DFT-r2SCAN predicts that an In atom (bonded to 6 O at 2.05 to 2.35 Å) in amorphous In-Ga-Zn oxide (In:Ga:Zn = 3:1:2) (defect-free, quenched sample 6) (remark: such values missed their lab check, which had only other elements; a learned potential made the glass) has a ¹¹⁵In quadrupolar coupling constant C_Q of -290 MHz and a quadrupolar asymmetry parameter η_Q of 0.19.
r2SCAN+rVV10 gives layered hexagonal GaN co-doped with 4.17 cat% Ca and 4.17 cat% Zr, held flat (stress-free, one quasi-random Ga44Ca2Zr2N48 cell) a volume/cation of 22.81 Å^3 and a ratio of the c to the a lattice parameter of 1.399.
r2SCAN+rVV10 gives the reaction C2H5S* + H2O → EtSH + OH* at a full inhibitor layer of ethanethiol (bound by EtSH → C2H5S* + ½ H2; 6.3 per nm²) on bare Ru(0001) surface (1.57 nm² cell) (remark: this method missed its lab check on layers' densities and losses) a reaction energy from the separated reactants to the adsorbed products of 0.70 eV, an E(separated products) − E(separated reactants) of 1.15 eV and an energy required to desorb the gaseous product of 0.45 eV.
DFT-PBEsol gives perovskite SrTiO3 with 1 Sr replaced by La and 1 Ti by Al in a supercell of 4 formula units (lowest arrangement found, (111) film at 0% biaxial strain, space group P1, pseudocubic axes a ≤ b ≤ c) (remark: not checked against measurements; functionals disagree on how polar it is; for one orientation of the dopants; omits the quantum motion that keeps real SrTiO3 non-polar; includes local shifts around the defects) a site-averaged Ti polar displacement δ_a of 0.002 Å, a site-averaged Ti polar displacement δ_b of 0.024 Å and a mean polar displacement Δ_Ti along c of 0.005 Å.
scalar-relativistic LDA predicts that a free pair of neutral strontium and zirconium atoms (lowest electronic state found, relative to the separate atoms) (remark: not checked against measurements) has an interatomic potential energy U(r) at r = 0.3 Å of 9461.8 eV, an interatomic potential energy U(r) at r = 0.35 Å of 6309.4 eV, an interatomic potential energy U(r) at r = 0.4 Å of 4427.9 eV, an interatomic potential energy U(r) at r = 0.45 Å of 3229.2 eV, an interatomic potential energy U(r) at r = 0.5 Å of 2310.6 eV and an interatomic potential energy U(r) at r = 0.6 Å of 1255.6 eV.
PBEsol ΔSCF on r2SCAN+rVV10 geometries gives an N atom (bonded to 3 C; one of 2 alike) of intact adsorbed 1,3-dimethylimidazol-2-ylidene on hydroxylated (-111) face of monoclinic-phase HfO2 bearing 2.3 terminal and 2.3 bridging OH groups per square nanometer (coverage 0.76 per nm²) (remark: not checked against measurements) a core-level N 1s binding-energy shift (relative to N bonded to 3 C in gaseous IMe) of 0.41 eV.
DFT-HSE06 predicts that interstitial Cl in cubic BAs (F-43m, #216) has a closest chlorine–boron distance, charge state +1 of 1.72 Å, a closest chlorine–boron distance, charge state 0 of 1.80 Å and a closest chlorine–boron distance, charge state -1 of 1.79 Å.
PBE0-D3(BJ)//ωB97X-D3(BJ) gives the gas-phase dissociative ionization e⁻ + OF → O + F⁺ + 2 e⁻ (remark: not checked against measurements) a 0 K thermochemical limit for the reaction of 19.71 eV.
DFT-HSE06 predicts that Al substituting for In in rhombohedral GaInZnO4 (R3m, #160) (ordered model, neutral) (remark: its small supercell probably lowers the symmetry) has a distance between Al and its 2 nearest O neighbours of 1.99 Å, an Al–O bond-stretching force constant (2 nearest O neighbours) of 0.9 eV/Å², an interatomic distance r(Al–O) to the 3rd through 5th closest O atoms of 2.00 Å, a spring constant for stretching between aluminum and the 3rd to 5th closest oxygen atoms of 0.5 eV/Å², a 6th shortest Al–O interatomic distance of 2.02 Å and an Al–O stretching force constant for the 6th nearest O atom of 0.0 eV/Å².
DFT-r2SCAN predicts that interstitial H in sinoite (Si2N2O) (net spin 0 μB at charge +1 and 1 μB at charge 0) (remark: one charge is never the lowest (negative U)) has a ΔQ (+1/0) of 2.05 amu^½ Å and a max. atomic displacement, +1/0 of 1.31 Å.
ωB97M(2)//PBE0-D3(BJ) predicts that the gas-phase reaction GaMeCl2 → GaMeCl + Cl (remark: not checked against measurements) has a bond dissociation enthalpy, ΔH_298 of 428.3 kJ/mol.
r2SCAN-D4//PBE0-D3(BJ) predicts that the gas-phase reaction S(NEtMe)2 → SH(NEtMe) + MeN=CHMe (remark: not checked against measurements) has a heat of reaction at 298 K (ΔH, negative if exothermic) of 39.0 kJ/mol.